Calculated properties

Formula & Space group & System & Method & Remark & Result \\
\hline
surface reaction CH3C(CH2)OH_ads → CH3C(CH)OH_ads + H_ads on single-crystal Pt(111) & - & - & harmonic transition-state theory on r2SCAN+rVV10//rev-vdW-DF2 & the same calculation in rev-vdW-DF2 missed its lab check on barriers & log10 of the forward rate constant in s⁻¹ at 200 °C 7.7; log10 of the forward rate constant in s⁻¹ at 300 °C 8.6; log10 of the forward rate constant in s⁻¹ at 400 °C 9.3; common logarithm of the rate constant of the back reaction in s⁻¹ per site, at 300 °C and unit coverages 6.0; log10 γ at 300 °C, γ = reaction probability per gas-surface collision 0.0 \\
clean GaAs(110) surface & - & reaction Ga(CH3)3(g) → Ga(CH3)2* + CH3* (dissociative adsorption; Ga(CH3)2 goes to the Sb atom and CH3 to the Ga atom) at two bonded surface atoms (bare Ga and bare Sb), 1.35 nm² supercell & r2SCAN+rVV10 & not checked against measurements & E_ads before reaction (negative = bound) -0.87 eV; energy of the product relative to the separated reactants -1.20 eV \\
pristine monoclinic ZrO2(-111) & - & C atom (bonded to H, C and 2 Co) of intact adsorbed dicobalt hexacarbonyl tert-butylacetylene, coverage 0.75 × 10¹⁴ cm⁻² & r2SCAN ΔSCF on r2SCAN+rVV10 geometries & not checked against measurements; at best metastable, as a reacted form is lower; less sure, as electrons probably drifted into a level that the hole pulls down & core-level C 1s binding-energy shift (relative to C bonded to H, C and 2 Co in gaseous CCTBA) -1.49 eV; final-state (screening) part of the C 1s shift (relative to C bonded to H, C and 2 Co in gaseous CCTBA) -0.97 eV \\
atomic H adsorbed on Al/Ni-terminated NiAl(110) precovered with 2.4 acac per nm² & - & 1.64 nm² cell, acac: acetylacetonate & rev-vdW-DF2 & the layer rearranges into a lower form than its reference & q_Bader(ads) -0.43 e; adsorption-induced work function change -0.02 eV; highest harmonic vibrational frequency of the adsorbate 1100 1/cm \\
α-Ga2O3:Nb (R-3c) with 1.56% of Ga replaced by Nb (6.5 × 10^20 cm^-3) & - & periodic neutral impurities, r2SCAN lattice of the undoped host, spin-orbit coupling neglected & LAK on r2SCAN geometries & not checked against measurements; dopant states pin the Fermi level, so the carrier count is an estimate & band centre of the lowest spin-minority Nb d band within the conduction band, measured from the valence band maximum 5.80 eV; bottom of the lowest Nb d level in the minority-spin channel of the conduction band, relative to the valence band maximum 5.72 eV; E_top − E_VBM of the lowest minority-spin Nb d resonance in the conduction band 5.91 eV; filling of the lowest minority-spin Nb d level in the conduction band 0.0 %; Nb character of the lowest minority spin Nb d-derived conduction-band level 67 % \\
a single Co adatom on Cu(110) under 3% of biaxial compression & - & - & r2SCAN+rVV10 & - & minimum adatom–Cu distance in the ground-state adsorption geometry 2.37 Å; adatom height at the lowest-energy site, relative to the outermost atom of the clean surface 1.14 Å; Bader charge at the lowest-energy site 0.16 e; adatom local spin magnetic moment, magnitude, by Hirshfeld analysis at the energetically most favorable site 2.08 μB \\
4H-SiC & P6_3mc & O dopant on a C site neighboring a S dopant on a C site, 4H polytype, charge +1, spin 1/2, on the hexagonal site of C and the hexagonal site of C, about C1 symmetry, nucleus: Si with 3 C at 1.83 to 1.85 Å and 1 S at 2.18 Å, 3.05 Å from the atom with the most spin & HSE06 & probably depends on the cell's size; sensitive to the k-mesh; rough, as it's sensitive to the k-mesh; the isotropic part lacks core polarization & isotropic hyperfine constant a(²⁹Si) -6.96 MHz; anisotropic ²⁹Si hyperfine constant b (A∥ = a + 2b) -5.15 MHz \\
amorphous gallium-zinc oxide (1:5 Ga:Zn) & - & O atom (neighbours Ga at 1.77 Å (which has 3 O), Zn at 1.96 Å (4 O), Zn at 2.02 Å (4 O); 1.86 Å from the defect) at an O vacancy (charge +2; the missing O was bonded to 1 Ga and 2 Zn; nearest metals Zn at 2.0 Å, Ga at 2.0 Å, Zn at 2.5 Å, Zn at 3.2 Å and Ga at 3.2 Å) & r2SCAN with half a core hole & such values missed their lab check; a learned potential made the glass & O K-edge absorption onset shift relative to the same atom without the defect -1.02 eV; shift in the center of gravity of the O K-edge absorption relative to the same atom without the defect 0.08 eV \\
B4 ZnO & - & Re dopant on a Zn site, lowest-energy configuration for each charge state & HSE06 & not checked against measurements & defect relaxation volume in charge state +3 at E_F = E_VBM 18.1 Å^3; trace of the relaxation volume tensor for q = +3, E_F at the CBM 25.9 Å^3; change in formation energy per unit tensile biaxial strain in the (001) plane for charge state +3 with the Fermi level at the valence band maximum -264 meV/%; strain derivative of the defect formation energy under uniaxial tension along [100], charge state +3, Fermi level at the VBM -74 meV/% \\
near-interfacial O_i defect in an a-Al2O3/a-SiO2 stack & - & within amorphous Al2O3, 5.5 Å off interface 2, attached to 1 O in charge state q = +2, to 2 Al in charge state q = -2, electron chemical potential at the VBM of a-Al2O3, O2 molecules as reference & HISS & one site in one model; the defect moves or rebonds away from this site; not converged with the cell's size; its depth differs with its charge; not checked against measurements & defect formation energy E_f for q = -2 6.17 eV \\
CH3CHOH/Ru(0001) precovered with p-cymene at a density of 0.6 nm⁻² & - & 1.59 nm² cell, cymene: p-cymene & r2SCAN+rVV10//rev-vdW-DF2 & the same calculation in rev-vdW-DF2 missed its lab check on clean surfaces & ΔE_f (vs. CH4(g), H2O(g), H2(g)) 1.39 eV \\
Ge–Si bond cleavage in GeH(OH)2-SiH3 (a cluster model of SiGe) by NH2O⁻ in aqueous solution & - & explicit solvation by 3 further H2O, 1 mol dm⁻³ etchant, by an associative mechanism & LC-ωPBE-D3(BJ)/SMD//B3LYP-D4 & this method missed its lab check & reactant-complex free energy at 25 °C, referenced to the free reactants 1.1 kJ mol⁻¹; relative Gibbs energy of TS1 (Ge-O bond forming and H transfer, 25 °C, separated reactants taken as zero) 23.1 kJ mol⁻¹; Gibbs free energy at 25 °C of adduct intermediate Int1 referenced to the infinitely separated reactants 15.4 kJ mol⁻¹; ΔG of TS2 vs. separated reactants (Ge–Si cleavage, 25 °C) 102.1 kJ mol⁻¹; Gibbs free energy of the second intermediate (bond cleaved, new group on the central atom) relative to the separated reactants at 25 °C 82.6 kJ mol⁻¹; Gibbs free energy change at 25 °C from the isolated reactants to the third transition state (transfer of hydrogen) 91.9 kJ mol⁻¹ \\
HfZrO4 & Pc & Sc dopant on a Hf site neighboring a Sr dopant on a Hf site, polar orthorhombic phase, Hf and Zr in alternate (001) planes, charge 0, spin 1/2, about C1 symmetry, nucleus: Sr with 8 O at 2.32 to 3.12 Å, part of the defect, 2.32 Å from the atom with the most spin & HSE06 & a lower, rearranged state exists & atomic f spin population ρ_f (PAW sphere) 0.003 electrons \\
corundum (Al2O3) & - & La dopant on an Al site neighboring a Si dopant on an Al site, charge +1, atom: Si with 6 O at 1.81 to 1.84 Å, part of the defect & r2SCAN ΔSCF & such values missed their lab check; the frozen core may make Si's shifts 10 to 20% too large & Si 2p binding energy minus that of silicon substituting for aluminum in charge state +1 -0.27 eV; initial-state Si 2p binding-energy shift with respect to the Si_Al defect with charge +1 -0.24 eV; final-state contribution to the Si 2p core-level shift relative to Si on the Al site in charge state +1 -0.03 eV \\
vapor-phase SiHCl insertion into a bond of RhCl3 producing Rh(SiHCl2)Cl2 & - & - & ωB97M-V//ωB97X-D3(BJ) & this method missed its lab check on transition metals' reaction enthalpies; a ground state's spin is unsure & ΔH_rxn at 298 K -372.4 kJ mol⁻¹; Δ_rG(100 °C, 1 bar) -308.4 kJ mol⁻¹; Δ_rG(200 °C, 1 bar) -290.6 kJ mol⁻¹; Δ_rG(300 °C, 1 bar) -272.9 kJ mol⁻¹; Δ_rG(400 °C, 1 bar) -255.3 kJ mol⁻¹ \\
short-circuited Re/wz-Zn0.67Mg0.33O/Re heterostructure with all layers (0001)-oriented & - & thickness 8 cation planes, ordered alloy with minority-cation zigzag chains, hcp Re at the film's in-plane lattice, single-domain, layers numbered from the interface with negative bound charge (P pointing away from it) & r2SCAN+rVV10 & not checked against measurements; an interface reacted & average cation charge from Bader analysis in cation layer 7 1.40 e; average cation charge from Bader analysis in cation layer 8 1.19 e \\